Computed values

[PBEsol] hydrogen-terminated germanium (100)-(2×1) with one hydrogen atom at each end of every dimer, band of the antisymmetric C-H stretch of CH3 bonded to N (one mode per cell) at the reacting site after the step Ge-H* + Hf(NEtMe)4 → Ge-NEtMe* + HfH(NEtMe)3, lateral cell size 1.3 nm² (remark: not checked against measurements; the product may have lower forms; rough, from few k-points): absolute IR intensity A per cell (E ∥ surface, both directions summed) = 7.8 km/mol
[r2SCAN] GaSb (F-43m) with Te on 6.25% of the Sb sites (1.1×10²¹ cm⁻³), periodic array of neutral dopants, at the undoped r2SCAN+rVV10 lattice, no spin-orbit coupling (remark: the same calculation in HSE06 missed its lab check; the sampled k-points may miss some valleys): εF − εv = 1.167 eV, optical band gap widening = 0.716 eV, optical effective mass of the conduction electrons = 0.209 m_0, Drude plasma frequency = 2.69 eV
[HSE06] rocksalt magnesium oxide, N–N defect pair (N(O)–N(O)), most favourable atomic arrangement for each defect charge (remark: the supercell may bias an open shell's anisotropy; not checked against measurements): change in defect formation energy at -1.5% volumetric strain under hydrostatic deformation, charge state +3, Fermi level at the VBM = 341 meV, change in defect formation energy at +1.5% volumetric strain under hydrostatic deformation, charge state +3, Fermi level at the VBM = -336 meV, strain-induced change in formation energy of the defect in charge state +3 with the Fermi level at the valence band maximum, most favourable orientation, (001) biaxial strain of -2% = 714 meV, strain-induced change in formation energy of the defect in charge state +3 with the Fermi level at the valence band maximum, most favourable orientation, (001) biaxial strain of +2% = -551 meV, strain-induced shift in formation energy for the lowest-energy defect orientation, uniaxial stress along [110], -1% strain, q = +3, EF = E_VBM = 222 meV, strain-induced shift in formation energy for the lowest-energy defect orientation, uniaxial stress along [110], +1% strain, q = +3, EF = E_VBM = -57 meV
[PBEsol ΔSCF on r²SCAN+rVV10 geometries] Ir(111)-(2×2) with 0.25 ML of O in fcc sites, Si atom (bonded to F and 3 C) of intact adsorbed SiMe3F, surface coverage 0.98 nm⁻² (remark: not checked against measurements; the hole is probably overscreened in this small cell): core-level Si 2p3/2 binding-energy shift (relative to Si bonded to F and 3 C in gaseous SiMe3F, after adding the adsorbate-free surface's work function) = -0.33 eV
[HSE06-D3(BJ) on r²SCAN+rVV10 geometries] one S atom on free-standing monolayer h-BN, single B vacancy with 3 rim atoms replaced by O (remark: barely checked against measurements): BE at the most stable site (vs. gas-phase atom, positive if bound) = 0.83 eV, deepest-site energy with respect to the adsorbed atom on the undefected layer = -0.05 eV
[rev-vdW-DF2] a-InGaZnO4 (6.9 OH/nm²), band of the O-H stretch of OH bonded to Ga and Si (one mode per cell) at the reacting site after the step O-SiH2(NHtBu)* + H2O → O-SiH2(OH)* + tBuNH2 (earlier: SiH2(NHtBu)2 binds at O-H and loses NHtBu as tBuNH2), lateral cell size 1.2 nm² (remark: not checked against measurements; one small patch, and a learned potential made the glass; the product may have lower forms): surface-normal component of the infrared intensity per cell = 29 km/mol
[r²SCAN with HSE06 band edges] ferroelectric lithium niobate, Mn-on-Nb substitution (Mn(Nb)) (remark: this method missed its lab check on levels): zero-phonon line energy E_ZPL for capture of a hole by the defect with charge -2 = 3.34 eV, dFC (hole capture, initial charge state -2) = 0.99 eV, average vibrational quantum for hole capture by a center of charge -2 = 76 meV, lower bound on the HR factor for hole capture at charge -2 = 13.0, crossing-point barrier for nonradiative multiphonon hole capture by the center in charge state -2 = 1.40 eV, PL band width W(300 K) for hole capture by the -2 state = 0.68 eV
[HSE06] magnesium aluminate spinel, Ta interstitial (Ta(i)): nearest-neighbour Ta–O distance, charge state +5 = 1.90 Å, nearest-neighbour Ta–O distance, charge state +4 = 1.97 Å, nearest-neighbour Ta–O distance, charge state +3 = 2.03 Å, nearest-neighbour Ta–O distance, charge state +2 = 2.11 Å, nearest-neighbour Ta–O distance, charge state +1 = 1.87 Å, nearest-neighbour Ta–O distance, charge state 0 = 1.88 Å
[HSE06] zinc telluride in #216, vanadium-on-Zn substitution (remark: a charge may not be stable; this method missed its lab check): q_min (lowest stable charge state) = -1 e
[r2SCAN] Al diffusion along the Cu(111)/Mo(110) coincidence interface, 10:8 interface supercell, azimuthal rotation 5.3°, misfit strain of 0.3% and -1.7% taken up by Mo (remark: this method missed its lab check; an idealized interface): energy difference between substitutional Al and the most stable state of Al there = 0.00 eV, energy of the Al_Cu–V_Cu pair relative to the most stable Al state there = 0.91 eV
[LDA] (Be, Hf)-codoped w-GaN with Be on 8.33% and Hf on 8.33% of cation sites, fully relaxed, single Ga40Be4Hf4N48 SQS (remark: not checked against measurements): static relative permittivity εr normal to c at constant strain = 10.35, static dielectric constant along c at fixed strain = 12.10
[rev-vdW-DF2] bilayer of H-WSeTe (Se-W-Te from the bottom) midway between AbA BcB and AbA CaC stacking, stacking notation starts at the bottom, capitals mark anions (remark: not checked against measurements): electrostatic potential step Δφ across the slab (vacuum above minus below) = 1256.2 mV
[RPBE//r²SCAN+rVV10] β-Si3N4(0001) with a NH2 coverage of 6.0 nm⁻² and a NH coverage of 6.0 nm⁻², etch step (*N)2(*NH)Si(NH2) + HF(g) + H2O(g) → (*N)(*NH)SiF(NH2) + *NH + H2O(g) (HF breaking the Si-N back bond (to *N), with H2O as the proton's relay), lateral cell area of 1.50 nm² (remark: not checked against measurements): joint adsorption energy of both molecules prior to reaction, with negative values for bound states = -0.67 eV, energy change of reaction, separated reactants to products after desorption = 1.39 eV, energy of the separated products relative to the separated reactants, at the most favourable site found = 0.04 eV, reaction energy before product desorption, relative to the separated reactants = 1.16 eV
[LAK on r²SCAN geometries] a-InGaZnO (In:Ga:Zn = 2:1:2), O atom (bonded to 1 Ga and 3 Zn; 2.99 Å from the defect) at an O vacancy with one H 3.2 Å away (charge -1; as H on metal; the missing O was bonded to 1 In, 1 Ga and 2 Zn; the metals nearest to the vacant site are Ga at 1.5 Å, In at 1.9 Å, Zn at 2.2 Å, In at 3.0 Å and In at 3.6 Å) (remark: such values missed their lab check; a learned potential made the glass; metals trap two of the electrons, and in HSE06 such forms are almost never as stable as charge +1): ¹⁷O quadrupolar coupling constant C_Q = -3.74 MHz
[r²SCAN+rVV10] near-interface Si dangling bond with three O back-bonds at SiO2/Si-strained Si0.5Ge0.5(001), 3.6 Å into the amorphous SiO2 from interface 2, total charge 0, reaction: Si-F + H2O → Si-OH + HF (remark: one path at one site in one model; not checked against measurements): forward reaction barrier = 1.25 eV
[optB88-vdW//rev-vdW-DF2] AlH(CH3) on Al/Ni-terminated NiAl(110) with 5.3 preadsorbed CH3 per nm², simulation cell of 0.94 nm² in the surface plane (remark: the same calculation in rev-vdW-DF2 missed its lab check on clean surfaces): formation energy from bulk Al and gaseous CH4 = -0.63 eV, ΔE_ads relative to the clean surface (positive = weaker adsorption) = -0.09 eV